When the reaction La-O + HF → La-F + H-O of one molecule with one La-O bond in amorphous La2Si2O7 (at one 2.46 Å bond picked as typical, with the attacked La bonded to 6 O, and the leaving O to 1 Si and 2 La at angles of 120° and 132° to the bond, in the product) is calculated with r2SCAN+rVV10 (remark: a learned potential made the glass; other bonds change too; the molecule falls apart with no barrier), the q_Bader(attacked La) is 2.27 e, the q_Bader(leaving O) is -1.52 e, the q_Bader(F of the molecule) is -0.79 e and the Bader charge of the transferred hydrogen is 0.69 e.

When the reaction La-O + NH3 → La-NH2 + H-O of one molecule with one La-O bond in LaAlO3 (amorphous) (at one 2.33 Å bond picked as typical, with the attacked La bonded to 7 O, and the leaving O to 1 Al and 2 La at angles of 98° and 131° to the bond, with the molecule beside it, before it reacts) is calculated with r2SCAN+rVV10 (remark: a learned potential made the glass; other bonds change too), the q_Bader(attacked La) is 2.13 e, the q_Bader(leaving O) is -1.52 e, the q_Bader(N of the molecule) is -1.51 e and the Bader charge of the transferred hydrogen is 0.46 e.